Crystal  Space group  System  Functional  Remark  Result
BaLaFeTaO6  I-4  -  WC  -  density of electronic states g(E) within roughly 0.2 eV on either side of the Fermi level 0.419 states/eV per atom; spin polarization near the Fermi level -100 %; max. atomic spin moment m_s 3.503 Bohr magnetons
LuMn2Si2  I4/mmm  -  PBEsol  -  E_f -0.66 eV per atom
Ta5W3  P4/mmm  -2.4% uniaxial strain along [001]  TASK  -  density of electronic states g(E) within roughly 0.2 eV on either side of the Fermi level 0.788 states/eV per atom
TaCu3  P-6m2  -  PET-OMat-S (machine-learned potential)  -  elastic stiffness constant C44 44.81 GPa; ν_H 0.422; longitudinal sound velocity v_l (polycrystalline) 3.832 km/s; polycrystalline shear wave velocity 1.411 km/s; elastic-constant Debye temperature T_D 198.4 K
M-type LuTaO4  C2/c  -  r²SCAN  doubtful  conduction-band effective mass 1.63 m₀
K2MgGeS4  I-42m  -  HSE06  -  conduction-band effective mass 0.68 m₀
Ta4Ti3  P6/mmm  -  PET-MAD-S 1.6 (machine-learned potential)  doubtful: the cell is unstable against strain in DFT  modulus of rigidity (Hill average) 25.36 GPa; VRH-averaged elastic modulus E 71.70 GPa; elastic stiffness constant C11 205.9 GPa; elastic stiffness constant C12 93.46 GPa; elastic stiffness constant C13 95.85 GPa; elastic stiffness constant C33 279.7 GPa
RbErS2  R-3m  ε_[1-100] = -1%, uniaxial  SevenNet-0 (machine-learned potential)  -  strain energy per atom 0.521 meV per atom; uniaxial stress (+ tensile, − compressive) -0.608 GPa
Nb2MnIn  P4/mmm  -1.5% (001) biaxial strain  revTPSS  -  calculated energy band gap 0.00 eV
In3AsSb2  P-3m1  ordered P-3m1 structure with 17% unlike-atom pairs  r²SCAN  -  mass density 6.933 g cm⁻³; average distance from each atom to its closest neighbor 2.943 Å; unit-cell parameter a 4.166 Å; c-axis length 21.12 Å
CdZnO2  I-42d  -  r²SCAN  -  E_f -1.41 eV per atom
BiSbOS2  Cmc2_1  -  r²SCAN  -  calculated direct gap E_g,dir 1.236 eV